Computed values

crystal	space group	case	theory	remark	result
In-Ga-Zn oxide (amorphous, 1:4:1 metal atomic ratio)	-	O atom (bonded to 2 Ga and 1 Zn at 1.82 to 2.06 Å), undefected host, quenched structure no. 8	LAK on r2SCAN geometries	such values missed their lab check; a learned potential made the glass	quadrupole coupling C_Q of ¹⁷O 5.74 MHz
atomic N adsorbed on α-quartz SiO2(0001) with 9.7 F per nm²	-	coverage 0.70 per nm², reacted: NO (with O from the surface, on Si)	HSE06-D3//r2SCAN+rVV10	not checked against measurements; other products may be lower	reactive adsorption energy from the gas (negative if exothermic) -0.64 eV
wurtzite aluminum nitride	P6_3mc	pair made of a Sc atom occupying an Al lattice site and a Ge atom occupying an Al lattice site, charge +1, atom: N with 1 Ge at 1.85 Å, 2 Al at 1.89 to 1.91 Å and 1 Sc at 2.08 Å, 1.8 Å from the defect	r2SCAN	-	Bader charge of N (ground state) -2.02 e; change in the Bader charge of N (from the perfect crystal) 0.39 e
Al(CH3)2Cl adsorbed on Al-terminated RuAl(100) precovered with 1.9 dmbd per nm²	-	1.61 nm² cell, dmbd: 2,3-dimethylbutadiene	rev-vdW-DF2	this method missed its lab check on clean surfaces; the clean surface's cell may differ in width	change in adsorption energy from the clean surface (positive if weaker) 0.18 eV
LaCl3 (10-10) surface	-	reaction La* + 3 Cl* + dmpe(g) → La vacancy + LaCl3(dmpe)(g) (dmpe = 1,2-bis(dimethylphosphino)ethane) at a top La atom (originally bonded to 8 Cl), cell area 1.96 nm²	HSE06-D3(BJ)//r2SCAN+rVV10	not checked against measurements	overall reaction energy per atom removed 3.00 eV
gaseous Hf(NH2)2(NMe2)2	-	name: diamidobis(dimethylamido)hafnium	binary-encounter-Bethe (BEB) theory on G0W0 levels//ωB97X-D3(BJ)	not checked against measurements	peak total electron-impact ionization cross section 28.8 Å²; electron energy at the peak of the ionization cross section 72 eV
amorphous In-Ga-Zn oxide (In:Ga:Zn = 1:3:2)	-	O atom (bonded to 1 In, 2 Ga and 1 Zn; to 2 Ga and 1 Zn without the defect; 3.28 Å from the defect) at an O vacancy holding one H (charge -1; as H on metal; the missing O was bonded to 2 Ga and 1 Zn; nearest metals Ga at 1.5 Å, Ga at 1.7 Å, Zn at 2.3 Å, Ga at 3.2 Å and Ga at 3.3 Å)	r2SCAN	not checked against measurements; a learned potential made the glass; metals trap two of the electrons, and in HSE06 such forms are almost never as stable as charge +1; without the cell's charged background, about 0.2 eV higher per unit of positive charge; with the core hole its sign may differ	initial-state O 1s binding-energy shift (relative to its element's mean in the defect-free film) -0.43 eV; initial-state O 1s binding-energy shift (relative to the same atom without the defect) -0.27 eV
gaseous SiCl3(OiPr)	-	name: trichloro(isopropoxy)silane	G0W0@ωB97X-D3(BJ)//ωB97X-D3(BJ)	-	binding energy of occupied level 7 (counted from the highest, with levels of like energy grouped) 13.3 eV; binding energy of occupied level 8 (counted from the highest, with levels of like energy grouped) 13.7 eV; binding energy of occupied level 9 (counted from the highest, with levels of like energy grouped) 14.3 eV; binding energy of occupied level 10 (counted from the highest, with levels of like energy grouped) 14.3 eV; binding energy of occupied level 11 (counted from the highest, with levels of like energy grouped) 14.8 eV; binding energy of occupied level 12 (counted from the highest, with levels of like energy grouped) 15.7 eV
Zn2SnO4 (P4122) doped to 3.1×10²¹ cm⁻³ with Mo on the Zn sublattice (12.5% of sites)	-	ordered array of neutral impurities, 6 nearest-neighbor O, pure host's r2SCAN lattice, spin-orbit coupling neglected	LAK on r2SCAN geometries	not checked against measurements; the valence band edge is ill-defined	calculated mean energy of the majority-spin Mo d level in the gap (above the valence band edge) 1.68 eV; calculated bottom of the majority-spin Mo d level in the gap (above the valence band edge) 1.31 eV; calculated top of the majority-spin Mo d level in the gap (above the valence band edge) 1.89 eV; filling of the majority-spin Mo d level in the gap 100 %; share on Mo of the majority-spin Mo d level in the gap 78 %
tungsten semicarbide	P-31m	vacancy-assisted Os migration, W-substitutional, in a pair with V_W, rich limits at Δμ_i = 0 or zero vacancy formation energy, whichever is reached first, without other compounds	r2SCAN	this method missed its lab check; diffusion in real samples may be far faster	activation energy of diffusion with equilibrium vacancies (W-rich) 3.90 eV; activation energy of diffusion with equilibrium vacancies (C-rich) 3.86 eV
o-hafnium dioxide	Pca2_1	pair made of a N atom occupying an O lattice site and a La atom occupying a Hf lattice site, charge +2, at a 3-fold site of O, C1 symmetry, local vibrational mode: the only one, mainly a stretch of O-N	HSE06 at r2SCAN's lattice	its lab check passed, but had no case like this	harmonic wavenumber 996 cm-1
transition state of the gas-phase ligand exchange Sc(Me-amd)Cp2 + Si2H6 → ScHCp2 + CH3NC(CH3)N(CH3)SiH2SiH3	-	singlet path, step 1 of 2; Me-amd: N,N'-dimethylacetamidinate	ωB97X-D3(BJ)	-	Si-N distance (bond that the reaction forms) 2.41 Å; Si-N Mayer bond order (bond that the reaction forms) 0.17
substitutional defect Pb_Te in an unsupported 2H-MoTe2 sheet one monolayer thick	-	-	rev-vdW-DF2	such values missed their lab check	transition level above valence band (+1/0) 0.07 eV; transition level below conduction band (+1/0) 1.04 eV; transition level relative to the vacuum level (+1/0) -5.01 eV; transition level above valence band (0/-1) 0.77 eV; transition level below conduction band (0/-1) 0.34 eV; transition level relative to the vacuum level (0/-1) -4.31 eV
zinc-blende GaAs	F-43m	B on Ga's site next to Mg on Ga's site, charge -1, atom: B with 4 As at 2.13 to 2.18 Å, part of the defect	r2SCAN ΔSCF	such values missed their lab check, which had only other elements; one k-point can split like atoms by about 0.3 eV	core-level B 1s binding-energy shift (relative to B on Ga's site at charge 0) -0.29 eV; initial-state part of the B 1s shift (relative to B on Ga's site at charge 0) -0.31 eV; final-state (screening) part of the B 1s shift (relative to B on Ga's site at charge 0) 0.02 eV
vacuum-separated Hf0.5Zr0.5O2 (101) slab containing 6 cation planes and constructed from the tetragonal structure (space group P42/nmc)	-	indexed on a 3.6 × 3.6 × 5.2 Å cell, Hf and Zr in alternate planes, with 2 H2O taken up on each face, doped with 2 Gd for Hf and 1 O vacancy per 45 Å² cell, dopants in the second cation layer at the face with the higher vacuum level before doping	PBEsol on r2SCAN+rVV10 geometries	the same calculation in r2SCAN+rVV10 missed its lab check; includes a lasting rearrangement of the host; includes a move of the O vacancy to the surface	segregation energy from the film's middle (negative if favorable) -0.089 eV per Gd
VSi2	P6222	He trapped at a vacancy of V, He next to 10 Si and 4 V, including the vacancy's formation, He taken from He gas, removed V referred to the pure element	r2SCAN	not checked against measurements	solution energy (without zero-point energy) 4.77 eV; solution energy (with zero-point energy) 4.88 eV
gaseous WCp(NO)	-	name: (cyclopentadienyl)(nitrosyl)tungsten	binary-encounter-Bethe (BEB) theory on G0W0 levels//ωB97X-D3(BJ)	not checked against measurements; a ground state's spin is unsure; spin-contaminated	total electron-impact ionization cross section at 8 eV 0.385 Å²; total electron-impact ionization cross section at 10 eV 1.67 Å²; total electron-impact ionization cross section at 12 eV 3.29 Å²; total electron-impact ionization cross section at 15 eV 5.72 Å²; total electron-impact ionization cross section at 20 eV 10.2 Å²; total electron-impact ionization cross section at 30 eV 16.5 Å²
interstitial H near the interface of SiO2 on GaN(1-100)	-	3.3 Å into the amorphous SiO2 from interface 1, bonded to 1 O at charge +1, bonded to 1 Si at charge -1	HSE06	one site in one model; its depth differs with its charge	net spin moment (charge state +1) 0.00 μB; length of the H atom's shortest bond, to O (charge state +1) 0.990 Å; intrinsic atomic orbital (IAO) charge of the H atom (charge state +1) 0.42 e
amorphous gallium-zinc oxide (5:1 Ga:Zn)	-	O atom (neighbours Ga at 1.83 Å (which has 4 O), Ga at 1.91 Å (4 O), Zn at 2.00 Å (5 O); 2.59 Å from the defect) at an O vacancy (charge 0; the missing O was bonded to 3 Ga; nearest metals Ga at 1.5 Å, Ga at 1.8 Å, Ga at 2.4 Å, Zn at 3.2 Å and Ga at 3.5 Å), broadened by 1 eV, energy scale aligned to the experimental peak of ZnO	r2SCAN with half a core hole	such values missed their lab check; a learned potential made the glass	onset of the O K-edge absorption (where the cross-section reaches 0.25 Mb) 532.13 eV; centroid of the O K-edge absorption (over 528 to 548 eV) 538.94 eV; peak energy of the O K-edge absorption (1st of 5 peaks) 534.7 eV; peak energy of the O K-edge absorption (2nd of 5 peaks) 538.1 eV; peak energy of the O K-edge absorption (3rd of 5 peaks) 540.2 eV; peak energy of the O K-edge absorption (4th of 5 peaks) 542.4 eV
amorphous In-Ga-Zn oxide (In:Ga:Zn = 3:2:1)	-	In atom (bonded to 6 O; 3.51 Å from the defect) at an O vacancy holding two H (charge +2; as one H on metal and a hydroxyl; the missing O was bonded to 2 In and 2 Ga; nearest metals Ga at 1.7 Å, In at 2.3 Å, In at 2.4 Å, Ga at 2.6 Å and In at 3.5 Å)	LAK on r2SCAN geometries	such values missed their lab check, which had only other elements; a learned potential made the glass	quadrupole coupling C_Q of ¹¹⁵In 158 MHz
amorphous indium-gallium oxide (2:1 In:Ga)	-	H atom (neighbours Ga at 1.57 Å (which has 3 O), In at 2.07 Å (5 O); nearest O at 2.52 and 2.52 Å) at interstitial H (charge -1; as H on metal; nearest metals Ga at 1.6 Å, In at 2.1 Å, In at 2.6 Å, In at 3.2 Å and In at 3.5 Å)	r2SCAN	such values missed their lab check, which had only other elements; a learned potential made the glass; usually not the lowest form at this charge	quadrupole coupling C_Q of ²H 0.081 MHz; field-gradient asymmetry η 0.18
Si(100)-(2×1), with one Br on each dimer atom	-	one impact of a neutral 50 eV Ar atom, incident along the normal, on a line that passes 0.93 Å from Br 2.1 Å above the top and 0.70 Å from Si at the top, slab at 0 K, depths below the host's highest atom, negative above it	r2SCAN molecular dynamics	one trajectory, not a mean	depth of the projectile (at 0.8 fs) -5.82 Å; depth of the projectile (at 5 fs) -5.17 Å; depth of the projectile (at 9.2 fs) -4.52 Å; depth of the projectile (at 13.5 fs) -3.87 Å; depth of the projectile (at 18.2 fs) -3.24 Å; depth of the projectile (at 20.4 fs) -3.00 Å
the aqueous cleavage of the Si-C bond of Si(OSiH3)2(OH)-CH3 (a cluster model of a low-k organosilicate) by two HF	-	3 further explicit waters, etchant at 1 mol/L, its parts already together, associative path	ωB97M-V/SMD//B3LYP-D4	this method missed its lab check	electronic energy of the reactant complex relative to the separated reactants -32.3 kJ/mol; electronic energy of the first transition state relative to the separated reactants (Si-F forms and H transfer) -1.4 kJ/mol; electronic energy of the intermediate relative to the separated reactants (adduct) -16.4 kJ/mol; electronic energy of the second transition state relative to the separated reactants (Si-C breaks and 2 H transfers) 99.2 kJ/mol; electronic energy of the product complex relative to the separated reactants -135.6 kJ/mol
[Sn(C3H2O4)2]²⁻(aq)	-	seesaw, singlet, ligand bound by 4 carboxyl O; ligand, in any protonation state: malonate	ωB97M-V/SMD//B3LYP-D4 with no outer waters	-	HOMO energy -9.013 eV; LUMO energy (may be a diffuse state) 0.953 eV; continuum solvation energy -705.3 kJ/mol; dipole moment (about the center of mass) 6.56 D